r2SCAN ΔSCF predicts that the metal atom (of those within 4 Å) whose 1s level changes most at an O vacancy (charge +2) in amorphous InZnO_x (In/Zn = 5/1) (remark: not checked against measurements; a learned potential made the glass; some sites include a lasting rearrangement of the glass) has an intersite spread in the chemical shift of the Zn 2p photoelectron binding energy (1σ, restricted to the 6 sites where that atom is Zn) of 0.19 eV. HSE06 ΔSCF on r2SCAN geometries predicts that the nearest metal to an H on metal at an O vacancy holding one H (charge -1; with two electrons trapped on metals) in amorphous multicomponent oxide with In, Ga and Zn cations in a mole ratio of 4:1:1 (remark: not checked against measurements; a learned potential made the glass; most sites may ionize in a larger cell; some sites include a lasting rearrangement of the glass; most sites are probably less stable than at charge +1) has an intersite spread in the chemical shift of the Zn 2p photoelectron binding energy (1σ, restricted to the 6 sites where that atom is Zn) of 0.35 eV. r2SCAN ΔSCF predicts that a metal with a share of the trapped electrons at an O vacancy holding one H (charge -1; with two electrons trapped on metals) in amorphous In-Ga-Zn oxide (In:Ga:Zn = 4:2:3) (remark: not checked against measurements; a learned potential made the glass; most sites may ionize in a larger cell; most sites are probably less stable than at charge +1) has an intersite spread in the chemical shift of the Zn 2p photoelectron binding energy (1σ, restricted to the 5 sites where that atom is Zn) of 0.22 eV.